Calculated properties

second transition state in the aqueous cleavage of the Si-Si bond of Si(OH)3-SiH2CH3 (a cluster model of carbon-doped silicon) by OH⁻, 3 further explicit waters, etchant at 1 mol/L, associative path; at this point: Si-Si breaks and H transfer / ωB97M-V/SMD//B3LYP-D4 / Si-Si Wiberg bond order (bond to the leaving group): 0.38 / intrinsic atomic orbital charge on the central Si: 1.77 e / intrinsic atomic orbital charge on the leaving Si: 0.09 e
a-InGaZnO$_4$ obtained at a quenching rate of 3 K ps⁻¹, 18 O atoms (those within 4 Å of the defect) at an O vacancy holding one H (charge -1; as H on metal; the missing O was bonded to 1 In, 1 Ga and 2 Zn; nearest metals Ga at 1.2 Å, Ga at 1.7 Å, Ga at 2.8 Å, Zn at 3.0 Å and In at 3.3 Å) / r²SCAN (remark: not checked against measurements; a learned potential made the glass; it may ionize in a larger cell; metals trap two of the electrons, and in HSE06 such forms are almost never as stable as charge +1; without the cell's charged background, about 0.2 eV higher per unit of positive charge) / mean initial-state O 1s binding-energy shift (relative to the same atoms without the defect): -0.11 eV
O-O dimer formed by self-trapped holes (peroxide, defect charge +2) in an amorphous oxide with cation ratio In:Ga:Zn = 2:1:1, on atoms within a few Å of an O site at the VBM, initially bonded to Ga (1.84 Å), Zn (1.87 Å) and Zn (1.89 Å) / HSE06 (relaxed in HSE06) (remark: a learned potential made the glass; not checked against measurements, and a related check on crystals missed; one site in one model) / effective correlation energy U: -0.35 eV
(001) facet of CuCl$_2$, reaction Cu* + TMEDA(g) → Cu(TMEDA)* (TMEDA = tetramethylethylenediamine) at a top Cu atom (originally bonded to 4 Cl), periodic surface cell, 1.67 nm² in area / r²SCAN+rVV10 (remark: not checked against measurements; a lower magnetic state may exist; a state may be metastable) / reaction energy of the ligand's uptake: -0.80 eV
gaseous tetrakis(trifluorophosphine)platinum (Pt(PF3)4), P atom (bonded to 3 F and Pt; one of 4 alike), isolated, in vacuum / r²SCAN+rVV10 / bond length P-F: 1.56 Å / bond length P-Pt: 2.22 Å
pristine TiN(100), reaction [CH3S]* + Ru(tmm)(CO)3 → [CH3S]Ru(tmm)(CO)2* + CO (Ru(tmm)(CO)3 = tricarbonyl(trimethylenemethane)ruthenium) at a full inhibitor layer of methanethiol (bound by MeSH → CH3S* + ½ H2; 6.2 per nm²), less one molecule per cell,, 1.78 nm² of surface per supercell / r²SCAN+rVV10 (remark: not checked against measurements; an unconfirmed saddle) / transition-state energy (relative to the separated reactants): 1.50 eV / activation barrier (from the adsorbed state): 1.85 eV
α-AlF3(01-12) at its fivefold site, reaction AlCl* + F* + HCl(g) → AlCl2* + HF(g) at a top Al atom (originally bonded to 5 F), 1.92 nm² cell / ωB97M-V//r²SCAN+rVV10 (remark: not checked against measurements; a state may be metastable) / reaction energy of the ligand's uptake: 0.47 eV
Cu(111) (clean surface), reaction [C2H3O2]* + Hf(MeCp)2Me(OMe) → Me* + [C2H3O2]Hf(MeCp)2(OMe)* (Hf(MeCp)2Me(OMe) = methoxo(methyl)bis(methylcyclopentadienyl)hafnium) at a full inhibitor layer of acetic acid (bound by AcOH → C2H3O2* + ½ H2; 6.7 per nm²), 1.48 nm² of surface per supercell / optB88-vdW//r²SCAN+rVV10 (remark: not checked against measurements; a higher saddle may lie on the way; an unconfirmed saddle) / transition-state energy (relative to the separated reactants): 1.79 eV / activation barrier (from the adsorbed state): 2.59 eV
La,Ti-codoped polar orthorhombic (Pca2_1) Hf$_{0.5}$Zr$_{0.5}$O$_2$ with La on 6.25% and Ti on 3.12% of the cation sites and compensating vacancies on 1.56% of the O sites, cell and ions relaxed to zero stress, single Zr$_{15}$Hf$_{14}$La$_2$TiO$_{63}$ SQS cell / LDA / mean static permittivity (at fixed strain): 24.9 / static permittivity along the long axis a (at fixed strain): 21.8 / static permittivity along b (at fixed strain): 26.4 / static permittivity along the polar axis c (at fixed strain): 26.7
Si nitride Si-N bond cleavage by HF + H$_3$O⁺ (Si(NHSiH$_3$)$_2$(NH$_2$)-NH$_2$ cluster, water as solvent), 3 further explicit waters, etchant at 1 mol/L, its parts already together, a second alternative to the lowest path found, associative path / PBE0-D3(BJ)/SMD//B3LYP-D4 (remark: this method missed its lab check; rough, as a constrained structure stands in for a saddle; ωB97M-V's Si-N barriers are far below those from measured etch rates) / Gibbs energy barrier at 25 °C (largest rise from the reactants or any minimum reached first): 43.3 kJ/mol
Σ31 (651)[-111] symmetric tilt grain boundary in bcc Ta / LAK + Landauer transport (remark: the same calculation in r2SCAN missed its lab check; may depend on the cell's size) / specific resistance: 0.571 fΩ m² / mean electron reflection probability: 48.2 % / Landauer conductance per area: 0.8451 ×10¹⁵ S/m²
clean (0001) facet of α-phase Al$_2$O$_3$, ordered monolayer of the thiol C11H22S (R-SH → RS* + H*, R = undec-10-enyl, H* on a surface anion), grafting density 5.11 molecules/nm², 1 per simulation cell / optB88-vdW on rev-vdW-DF2 geometries (remark: this kind of calculation missed its lab check; such changes were mostly too negative) / change in work function on coating (the step in the vacuum level, with no band bending): 0.85 eV
beta-Si$_3$N$_4$ in No. 176, point defect N$_\text{i}$, total magnetic moment 1 μB for q = -2 and 0 μB for q = -3, metastable configuration at q = -2 / HISS (remark: one charge is never the lowest (negative U); an unsure charge correction; such barriers missed their lab check, and real ones can be far lower) / classical capture barrier from the configuration-coordinate curves (electron capture at charge -2): 2.09 eV / Marcus capture barrier (electron capture at charge -2): 2.19 eV / Marcus capture barrier (hole capture at charge -3): 0.59 eV
bulk polar orthorhombic (Pca21) Hf0.5Zr0.5O2 / r²SCAN on r²SCAN+rVV10 geometries (remark: not checked against measurements) / energy relative to the bulk monoclinic (P21/c) phase: 54.6 meV per cation
Ge in place of one Si atom 4.1 Å below the Si-terminated NbSi2(10-12) surface / r²SCAN+rVV10 on rescaled rev-vdW-DF2 geometries (remark: the same calculation in rev-vdW-DF2 missed its lab check on pure metals) / substitution energy (Ge taken from solid Ge, Si returned to solid Si): 0.38 eV
oxygen-vacancy–hydrogen complex near the interface of an amorphous HfO$_2$ film on amorphous In$_3$GaZn$_2$O$_8$, in the amorphous HfO$_2$, 2.0 Å away from interface 1 / TASK (remark: one site in one model; shallow levels aren't counted; the passivant doesn't stay bonded at the defect; its depth differs with its charge) / stable charge with the Fermi level at the VBM of amorphous In3GaZn2O8: 3 e / stable charge with the Fermi level at the CBM of amorphous In3GaZn2O8: 1 e
a single Mo adatom on one layer of pseudomorphic Cu on Co(0001) / RPBE (remark: the same calculation in r2SCAN+rVV10 missed its lab check on metal adatoms; the added element's arrangement is assumed) / adsorption energy from the free atom (negative if bound): -2.200 eV
gaseous SiOCl, name: chlorooxosilicon / ωB97X-D3(BJ) / Hirshfeld charge on the Si atom: 0.47 e / Hirshfeld charge on the O atom: -0.41 e / Hirshfeld charge on the Cl atom: -0.06 e / Hirshfeld spin population on the Si atom: 0.62 / Hirshfeld spin population on the O atom: 0.22 / Hirshfeld spin population on the Cl atom: 0.16
second transition state in the aqueous oxidation of the Si-H bond of Si(OSiH3)2(SiH3)-H (a cluster model of silicon's native oxide) by H2O2, 3 further explicit waters, etchant at 1 mol/L, multistep oxidation; at this point: H-O forms, Si-H breaks, O-O breaks and H transfer / ωB97M-V/SMD//B3LYP-D4 / Si-H Wiberg bond order (bond to the leaving group): 0.55 / intrinsic atomic orbital charge on the central Si: 1.30 e / intrinsic atomic orbital charge on the leaving H: -0.19 e
the gas-phase reaction ZnCl2 → ZnCl + Cl / RPBE//PBE0-D3(BJ) / reaction enthalpy at 298 K: 394.7 kJ/mol
cubic Nb in No. 229, freestanding NW (wire axis ∥ [111], D = 1.97 nm), 48-atom repeat unit / r²SCAN / mean change in bond length on relaxing from the ideal cut: -1.3 % / largest distance between nuclei across the wire: 18.4 Å
amorphous 2:1:3 indium-gallium-zinc oxide, O atom (bonded to 2 In and 1 Ga; 2.50 Å from the defect) at an O vacancy (charge 0; the missing O was bonded to 1 In, 1 Ga and 2 Zn; nearest metals Ga at 1.7 Å, In at 1.9 Å, Zn at 2.0 Å, Zn at 2.6 Å and Ga at 2.8 Å) / r²SCAN (remark: not checked against measurements; a learned potential made the glass; it may ionize in a larger cell; with the core hole its sign may differ) / initial-state O 1s binding-energy shift (relative to its element's mean in the defect-free film): -0.03 eV / initial-state O 1s binding-energy shift (relative to the same atom without the defect): -0.17 eV
Zn_Si in TiSi$_2$(111) (C54 phase, Si termination, depth 3.1 Å), c > b > a cell setting / BEEF-vdW on rescaled rev-vdW-DF2 geometries (remark: the same calculation in rev-vdW-DF2 missed its lab check on pure metals; the clean surface is partly reconstructed) / substitution energy (Zn taken from solid Zn, Si returned to solid Si): 0.83 eV / segregation energy (from the like site 4.4 Å deep, negative if this site is favored): -0.12 eV
superlattice of alternating rutile TiO$_2$ and SiO$_2$ layers in the (101) orientation, m = 2 and n = 1 cation layers, stress σ = 0, SG P21/c, parent rutile basis / GGA-PBEsol (remark: the same calculation in PBEsol on the r2SCAN+rVV10 structure missed its lab check) / optical permittivity along a: 5.68 / optical permittivity along b: 5.92 / optical permittivity along c: 6.75
surface reaction RhCl(PF3)2* + Al* ⟶ Rh(PF3)2* + AlCl* on the Rh(111) slab / harmonic transition-state theory on RPBE//rev-vdW-DF2 / log10 of the forward rate constant in s⁻¹ (200 °C, per site at unit coverages): 13.0 / log10 of the forward rate constant in s⁻¹ (300 °C, per site at unit coverages): 13.1 / log10 of the forward rate constant in s⁻¹ (400 °C, per site at unit coverages): 13.1
Mo(110) (clean surface), reaction C5H7N2* + H2 → IMe + H* at a full inhibitor layer of 1,3-dimethylimidazol-2-ylidene (bound by IMe → C5H7N2* + ½ H2; 2.6 per nm²), 1.54 nm² of surface per supercell / optB88-vdW//r²SCAN+rVV10 (remark: r2SCAN+rVV10 missed its lab check on layers' densities and losses) / reaction energy (from the separated reactants to the adsorbed products): -0.83 eV / reaction energy (from the separated reactants to the separated products): 1.78 eV / reaction energy (from the separated reactants to the separated products, with the surface annealed): 1.53 eV / desorption energy of the gaseous product: 2.61 eV
m-HfO$_2$, C$_\text{O}$–C$_\text{O}$ center, q = 0, at one 4-coordinate O site and one 3-coordinate O site, point group C1 / PBEsol at r²SCAN's lattice / bond length C-C (at the defect): 1.390 Å
wurtzite BeO in P63mc, Mg on Be's site, charge -2, no free-carrier scattering, 1e20 defects/cm³, averaged over directions / r²SCAN + T-matrix and Boltzmann transport (remark: this method missed its lab check on dopants that give free carriers) / lattice thermal conductivity at 300 K (with only the defect's mass change): 242 W/(m K)
Ru(CH3C(O)CC(CH3)O)(acac)(CO)2 adsorbed on Al-terminated RuAl(100), acac: acetylacetonate / rev-vdW-DF2 (remark: a bond is so stretched that an adsorbate may be little more than its pieces) / net Bader charge on the adsorbate: -3.45 e / work function change on adsorption (one adsorbate per 1.61 nm²): -0.17 eV / highest harmonic wavenumber of the adsorbate: 3060 cm-1
4-atom Ta cluster on CH$_3$-terminated Si(111), with one CH$_3$ per top-layer Si atom, most stable structure located, not reacted with the substrate / HSE06+D3(BJ)//r²SCAN+rVV10 (remark: the same calculation in r2SCAN+rVV10 missed its lab check; rests on an intact structure that is metastable against reacting with the surface) / binding energy per atom against free atoms (positive if bound): 3.99 eV / energy to split into adsorbed clusters of 2 and 2 atoms: 6.48 eV
gas-phase reaction Sc(MeCp)3 → Sc(MeCp)2 + MeCp / PBE0-D3(BJ) (remark: not checked against measurements) / reaction enthalpy at 298 K: 280.1 kJ/mol / reaction entropy at 298 K and 1 bar: 211 J/(mol K)
extra Rh atom in fluorosilicate glass (SiOF) with 7% F, charge state q = +2, electron chemical potential at midgap, average over the cells' most stable sites / PBEsol on r²SCAN geometries (remark: not checked against measurements; the glass is a bond-switching model) / solution energy (against bulk Rh): 6.85 eV / solution energy (against a free Rh atom): 0.17 eV